Relaxed structures from a DFT study of the reaction Cl* → Cl(g) (desorption of a radical) at a surface Al atom on otherwise clean AlAs(110)

They can include metastable forms and reference structures, such as a clean host or a free molecule. Learned potentials proposed many of the starting structures, and made any amorphous part.

A slab (Al30As30ClH12, net moment 1 μB), relaxed in r2SCAN+rVV10 with the first 24 atoms held:
73
Lattice="12.0183 0 0 0 11.331 0 0 0 25" pbc="T T F"
H 0 0.912 6
H 4.006 0.912 6
H 8.012 0.912 6
H 2.003 3.366 6.041
H 6.009 3.366 6.041
H 10.015 3.366 6.041
H 0 6.578 6
H 4.006 6.578 6
H 8.012 6.578 6
H 2.003 9.031 6.041
H 6.009 9.031 6.041
H 10.015 9.031 6.041
Al 0 0 7.29
Al 4.006 0 7.29
Al 8.012 0 7.29
As 2.003 4.249 7.29
As 6.009 4.249 7.29
As 10.015 4.249 7.29
Al 0 5.665 7.29
Al 4.006 5.665 7.29
Al 8.012 5.665 7.29
As 2.003 9.915 7.29
As 6.009 9.915 7.29
As 10.015 9.915 7.29
Al 6.008 2.751 9.249
As 0.003 1.35 9.314
As 4.004 1.342 9.321
As 8.014 1.343 9.32
Al 2.005 2.765 9.269
Al 10.016 2.761 9.269
As 0.001 7.011 9.32
As 4.004 7.005 9.327
As 8.011 7.022 9.309
Al 2.005 8.425 9.267
Al 6 8.428 9.272
Al 10.02 8.428 9.265
As 6.007 4.181 11.249
As 2.001 4.159 11.297
As 10.018 4.166 11.299
Al 0.006 5.595 11.304
Al 3.991 5.591 11.321
Al 8.021 5.595 11.277
As 1.999 9.812 11.303
As 6.004 9.812 11.313
As 10.024 9.828 11.29
Al 3.999 11.242 11.295
Al 8.009 11.241 11.291
Al 0.005 11.26 11.289
Al 5.99 2.735 13.249
As 0.005 1.379 13.281
As 3.981 1.352 13.299
As 8.016 1.362 13.293
As 0.01 7.014 13.323
As 4.007 6.974 13.338
As 8.024 7.069 13.259
Al 2.002 2.822 13.388
Al 10.016 2.79 13.368
Al 2.023 8.446 13.393
Al 5.973 8.445 13.409
Al 10.045 8.47 13.371
Al 8.165 5.26 14.829
Al 8.006 10.835 14.836
Al 0.005 10.864 14.833
Al 0.02 5.164 14.893
Al 4.002 10.831 14.857
As 5.957 4.329 15.112
Al 3.778 5.576 15.375
As 1.972 3.962 15.539
As 10.033 3.976 15.541
As 1.99 9.685 15.518
As 6.013 9.68 15.533
As 10.022 9.691 15.502
Cl 3.937 6.752 17.131
